Formula; Space group; Case; Functional; Remark; Result
hexagonal Mn; #194; Ni_Mn defect (site 1 of 2), 4.17% Ni substitution; TM; doubtful: the average over energy may be far from the value at the Fermi level itself, and can even change the other way; density of states within about 0.4 eV of the Fermi level 1.352 states/eV per atom
In6As5Sb; P-1; Ge substituting for As (site 2 of 3), 1 in 10; DFT (LDA); -; density of states within about 0.4 eV of the Fermi level 0.508 states/eV per atom
orthorhombic C2 Hf1 N4 Ti5; #25; Zr_Ti defect (site 5 of 5), on 1 of 20 sublattice sites; DFT-HSE06; -; density of states within about 0.4 eV of the Fermi level 0.271 states/eV per atom
tetragonal Al1 Hf4 Ni1; #97; neutral Al_Ni defect, cell size N_atoms = 24; DFT-r2SCAN; -; density of states within about 0.4 eV of the Fermi level 1.032 states/eV per atom
monoclinic Cr1 Cu1 O4; #15; -; DFT-PBEsol; -; density of states within about 0.4 eV of the Fermi level 0.275 states/eV per atom
tetragonal Ag1 Au1 Hf1 Zr1; #99; neutral Zr_Hf defect, cell size N_atoms = 32; DFT-r2SCAN; -; density of states within about 0.4 eV of the Fermi level 0.491 states/eV per atom
orthorhombic Ca1 Ni2 O5; #63; -; MS-B86bl; not the ground state; "density of states within about 0.4 eV of the Fermi level 0.291 states/eV per atom; spin polarisation near the Fermi level -4.62 %; largest spin moment on one atom 1.070 μB"
cubic Cu1 F6 Fr2; #225; neutral Fᵢ defect, cell size N_atoms = 36; r²SCAN+rVV10; doubtful: the cells may differ in a second way, such as a distortion that only some of them made, so their differences needn't come from the stated change; density of states within about 0.4 eV of the Fermi level 0.311 states/eV per atom
TaMoN; P4/nmm; Sn substituting for Ta, 1 in 8; WC; -; density of states within about 0.4 eV of the Fermi level 0.316 states/eV per atom
rhombohedral Ag1 F6 Pt1; #148; O_F defect, on 1 of 24 sublattice sites; DFT-r2SCAN; -; density of states within about 0.4 eV of the Fermi level 0.626 states/eV per atom
SnTe5; Cmcm; -; DFT (LDA); -; density of states within about 0.4 eV of the Fermi level 0.669 states/eV per atom
orthorhombic Al1 Rh5 Ta2; #42; small pair separation; DFT-r2SCAN; -; "density of states within about 0.4 eV of the Fermi level 0.365 states/eV per atom; interaction energy of the pair (negative for attraction) 0.679 eV"
tetragonal Ag1 Au5 Sb1; #123; -; HISS; -; density of states within about 0.4 eV of the Fermi level 0.292 states/eV per atom
monoclinic Au3 Cu1 Pd2; #12; -; HSEsol; -; density of states within about 0.4 eV of the Fermi level 0.276 states/eV per atom
hexagonal As1 B1 Nb2; #194; Sb_As defect, on 1 of 8 sublattice sites; r²SCAN+SOC; -; density of states within about 0.4 eV of the Fermi level 0.292 states/eV per atom
orthorhombic ordered Ta₀.₇₅Nb₀.₂₅Co₃; #65; neutral V_Ta defect (site 2 of 2), cell size N_atoms = 32; OFR2; -; "density of states within about 0.4 eV of the Fermi level 0.968 states/eV per atom; spin polarisation near the Fermi level -54.04 %; net spin moment of the cell 18.78 μB; largest spin moment on one atom 1.209 μB"
monoclinic Ag1 Ga2 La2; #12; neutral V_La defect (11-fold site), cell size N_atoms = 30; DFT-PBEsol; -; density of states within about 0.4 eV of the Fermi level 0.838 states/eV per atom
tetragonal Si1 Ta1 Te1; #129; I_Te defect, on 1 of 8 sublattice sites; optB88-vdW; -; density of states within about 0.4 eV of the Fermi level 0.471 states/eV per atom
cubic Pt12 W1; #204; -; OFR2; -; density of states within about 0.4 eV of the Fermi level 1.091 states/eV per atom
monoclinic Cu2 Mn1 O5; #12; -; r²SCAN+rVV10; -; density of states within about 0.4 eV of the Fermi level 0.508 states/eV per atom
AuNiBi; F-43m; neutral Bi vacancy, 24-atom cell; OFR2; -; density of states within about 0.4 eV of the Fermi level 0.654 states/eV per atom
tetragonal Ga2 La2 Sn1; #127; Cd_Sn defect, on 1 of 6 sublattice sites; DFT-HSE06; -; density of states within about 0.4 eV of the Fermi level 0.455 states/eV per atom
hexagonal PdTe; -; -; HSE12s; doubtful; density of states within about 0.4 eV of the Fermi level 0.365 states/eV per atom
tetragonal ordered Ta₀.₅Nb₀.₅Ru₃; #123; -; DFT-r2SCAN; -; "density of states within about 0.4 eV of the Fermi level 1.055 states/eV per atom; energy of mixing from NbRu3 and TaRu3 in the Pm-3m structure -0.681 meV/atom"
monoclinic Co1 Ge2 Pt1; #11; -; DFT-HSE06; -; density of states within about 0.4 eV of the Fermi level 0.157 states/eV per atom
monoclinic C1 N2 Nb1 Ta2; #8; neutral V_N defect (next to 4 Nb and 2 Ta), cell size N_atoms = 36; DFT-r2SCAN; -; density of states within about 0.4 eV of the Fermi level 0.401 states/eV per atom
hexagonal Ga1 Hf3 N2; #194; -; r²SCAN+SOC; -; density of states within about 0.4 eV of the Fermi level 0.346 states/eV per atom
trigonal ordered W₀.₅Mo₀.₅Al₅; #149; Cd_Al defect (site 1 of 5), on 1 of 30 sublattice sites; GAM; -; density of states within about 0.4 eV of the Fermi level 0.215 states/eV per atom
Zr3AlC2 MAX phase; P63/mmc; Pd substituting for Al, 1 in 6; r²SCAN+rVV10; -; density of states within about 0.4 eV of the Fermi level 0.311 states/eV per atom
Ca2Rh4Sn3Sb; P-4m2; -; DFT-r2SCAN; -; density of states within about 0.4 eV of the Fermi level 0.479 states/eV per atom
Ca6AgGa5; Cmmm; -; DFT-PBEsol; -; density of states within about 0.4 eV of the Fermi level 0.503 states/eV per atom
cubic Co1 Hf1 Ir1 Zn1; #216; -; DFT-PBEsol; -; density of states within about 0.4 eV of the Fermi level 0.409 states/eV per atom